{"compound": "VNi6Ge6", "space_group": "P6/mmm", "method": "PET-OMat-S (machine-learned potential)", "energy of formation [eV/atom]": -0.2}